We ran rev-vdW-DF2 on CH2C(C)C(CH3)CO* → CHC(C)C(CH3)CO* + H* on Ru(10-15) (remark: this method missed its lab check; the barrier may be far too high, as the path may not begin at the reactant's lowest pose) and found that its activation barrier relative to the adsorbed reactant is 0.94 eV. When C2H6* → 2 CH3* on the Si-terminated (112) surface of tetragonal MoSi2 is calculated with r²SCAN+rVV10//rev-vdW-DF2 (remark: the same calculation in rev-vdW-DF2 missed its lab check), the activation barrier relative to the adsorbed reactant is 2.07 eV and the transition-state level on the energy profile, with the gas-phase reactant as zero is 1.83 eV. When the reaction Al(CH3)2Cl* → Al(CH3)2* + Cl* on Al/Ir-terminated IrAl(110) is calculated with optB88-vdW//rev-vdW-DF2 (remark: the same calculation in rev-vdW-DF2 missed its lab check), the activation barrier relative to the adsorbed reactant is 0.56 eV and the transition-state level on the energy profile, with the gas-phase reactant as zero is -1.31 eV. When the reaction cyclo[CCCH2CH2CCHCH2CH]* → cyclo[CCCH2CH2CCCH2CH]* + H* on Rh(211) is calculated with optB88-vdW//rev-vdW-DF2 (remark: the same calculation in rev-vdW-DF2 missed its lab check), the activation barrier relative to the adsorbed reactant is 0.39 eV. We ran rev-vdW-DF2 on C2H2* → CHC* + H* on Mo(110) (remark: this method missed its lab check) and found that its activation barrier relative to the adsorbed reactant is 1.07 eV and its transition-state level on the energy profile, with the gas-phase reactant as zero is -3.06 eV. We ran RPBE//rev-vdW-DF2 on the reaction SiHN(CH3)2* → SiN(CH3)2* + H* on Si/Ti-terminated C54-TiSi2(131) (axes a < b < c) and found that its activation barrier relative to the adsorbed reactant is 0.53 eV. We ran r²SCAN+rVV10//rev-vdW-DF2 on the reaction Ta(HN(CH3)2)(N(CH3)2)3(NH)* → Ta(N(CH3)2)3(NH)* + HN(CH3)2* on N-terminated ε-TaN(10-11) (remark: the same calculation in rev-vdW-DF2 missed its lab check) and found that its activation barrier relative to the adsorbed reactant is 0.37 eV. When cyclo[CH(O)CHCHCHCH]* → CHCHCHCHCHO* on Ni(111) is calculated with rev-vdW-DF2 (remark: this method missed its lab check), the activation barrier relative to the adsorbed reactant is 0.56 eV. We ran r²SCAN+rVV10//rev-vdW-DF2 on the reaction CH2* → CH* + H* on Al/Co-terminated CoAl(110) (remark: the same calculation in rev-vdW-DF2 missed its lab check; the slab's lower magnetic state isn't used) and found that its activation barrier relative to the adsorbed reactant is 0.06 eV. When the formation of SiCl3* and iPr-amd* from SiCl3N(C(CH3)(NCH(CH3)2))(CH(CH3)2)* on the CoSi(100) surface terminated by Co and Si atoms (iPr-amd: N,N'-diisopropylacetamidinate) is calculated with rev-vdW-DF2 (remark: this method missed its lab check; a lower, chelated state may have been missed; only an estimate, as no saddle converged; further bonds break past the saddle), the activation barrier relative to the adsorbed reactant is 0.66 eV. We ran optB88-vdW//rev-vdW-DF2 on the loss of one H atom from adsorbed NH3 to the Ni/Si-terminated NiSi(111) surface, leaving NH2* and H* (remark: the same calculation in rev-vdW-DF2 missed its lab check) and found that its activation barrier relative to the adsorbed reactant is 0.71 eV and its transition-state level on the energy profile, with the gas-phase reactant as zero is -0.42 eV. When the reaction CH3NC(CH3)NCH* → CH3NC(CH3)NC* + H* on Al/Rh-terminated RhAl(110) is calculated with r²SCAN+rVV10//rev-vdW-DF2 (remark: the same calculation in rev-vdW-DF2 missed its lab check), the activation barrier relative to the adsorbed reactant is 1.03 eV. When the surface reaction CHOH_ads → CH_ads + OH_ads over Ir(211) is calculated with optB88-vdW//rev-vdW-DF2 (remark: the same calculation in rev-vdW-DF2 missed its lab check), the activation barrier relative to the adsorbed reactant is 0.87 eV. We ran RPBE//rev-vdW-DF2 on CH3CH2OH* → CH3CHOH* + H* on W(110) and found that its activation barrier relative to the adsorbed reactant is 0.86 eV and its transition-state level on the energy profile, with the gas-phase reactant as zero is 0.59 eV. We ran rev-vdW-DF2 on surface decomposition of CNH2* to CNH* + H* on the Al termination of RuAl(100) (remark: this method missed its lab check) and found that its activation barrier relative to the adsorbed reactant is 0.86 eV. When the surface reaction CH2NH_ads → CH2_ads + NH_ads at the N/Ti-terminated (100) surface of TiN is calculated with r²SCAN+rVV10//rev-vdW-DF2 (remark: the same calculation in rev-vdW-DF2 missed its lab check; the barrier may be too low, as DFT didn't follow the whole path), the activation barrier relative to the adsorbed reactant is 1.59 eV and the transition-state level on the energy profile, with the gas-phase reactant as zero is 0.45 eV.